Simulation summary

ZrScRh$_{10}$ (space group C2/m)
functional: r2SCAN meta-GGA
lattice constant a: 7.722 Å
lattice constant b: 7.711 Å
lattice constant c: 6.202 Å
density: 11.03 g/cm³
mean distance to the nearest neighbour: 2.690 Å
β of the conventional cell: 108.1 °

monoclinic HfSnTe4 (space group C2/m, No. 12)
functional: rev-vdW-DF2
remark: without LO-TO splitting
highest zone-center phonon: 166 cm⁻¹

V$_{2}$IrCu (space group P4/mmm)
functional: DFT (PBEsol)
phonon-limited resistivity at 300 K: 52.5 μΩ cm

SrPdSb (space group P$\bar{6}$m2)
functional: DFT (PBEsol)
density of states within about 0.2 eV of the Fermi level: 0.510 states/eV per atom
mean Fermi velocity: 5.864 10⁵ m/s